Crystal & Symmetry & Case & Functional & Remark & Result \\
\hline
orthorhombic La$_2$(SeO$_3$)$_3$ & Pnma & carbon substituting for oxygen, site 8d at 0.06 0.66 0.76, in the growth that favours it most & r²SCAN with HSE06 band edges & further charges may be stable & formation energy with the Fermi level at midgap 3.46 eV \\
LiBeN & P21/c & Co on Li's site & DD-RSH-CAM & - & (+2/+1) level relative to the valence band maximum 0.23 eV; (+2/+1) level's depth below the conduction band minimum 4.73 eV; (+1/0) level relative to the valence band maximum 3.87 eV; (+1/0) level's depth below the conduction band minimum 1.09 eV; (0/-1) level relative to the valence band maximum 4.96 eV; (0/-1) level's depth below the conduction band minimum 0.00 eV \\